DFT results

crystal & method & Si–Cl distance in the transition state, breaking bond [angstrom] & imaginary frequency of the transition state (magnitude, rigid slab) [cm-1] & Bader charge on the adsorbate in the transition state (net) [e] & ZPE correction to E$_a$,fwd [eV] \\
\hline
dissociation of adsorbed SiClF into SiF* and Cl* on Si-terminated t-WSi$_2$(112) (tetragonal) & rev-vdW-DF2 & 2.30 & 60 & -0.35 & -0.02 \\